Simulation summary

## cubic boron monoarsenide
ensemble Monte Carlo (on r2SCAN's valleys corrected by HSE06) results
remark: with couplings borrowed from higher states
drift velocity of electrons at 100 kV/cm: 1.03 10⁷ cm/s